First-principles data

NaLi2Ba3SbBi2 [Ima2] | vdW-DF (remark: doubtful: it includes the strain energy of another functional's geometry) | formation enthalpy -0.92 eV per atom
La2Pt2Pd2P3 [I-4m2] | DFT-PBEsol | formation enthalpy -1.21 eV per atom
SrZn3Ga [I4mm] | MACE-MPA-0 (machine-learned potential) | formation enthalpy -0.30 eV per atom
Fe9O10 [P-1] | DFT (r2SCAN) (remark: not the ground state) | formation enthalpy -1.37 eV per atom
Ca6In2O [Fm-3m] | SCAN+rVV10 (remark: doubtful: it includes the strain energy of another functional's geometry) | formation enthalpy -1.05 eV per atom
BaCu2Ge [P63/mmc] | hybrid DFT (HSE06) | formation enthalpy -0.30 eV per atom
BeHg4Se3Te2 [Imm2] | DFT-PBEsol | formation enthalpy -0.20 eV per atom
Ga6N4PAs [P3m1] | hybrid DFT (HSE06) (remark: doubtful: it includes the strain energy of another functional's geometry) | formation enthalpy -0.27 eV per atom
Hf3AuN [Pm-3m] | rev-vdW-DF2 (remark: doubtful: it includes the strain energy of another functional's geometry) | formation enthalpy -1.09 eV per atom
Nb3Te [Pm-3n] | DFT (r2SCAN) | formation enthalpy -0.24 eV per atom
Hf2Si3C5 [I-4m2] | DFT-PBEsol | formation enthalpy -0.11 eV per atom
Gd3Ni3AlGa2 [Amm2] | DFT-PBEsol | formation enthalpy -0.63 eV per atom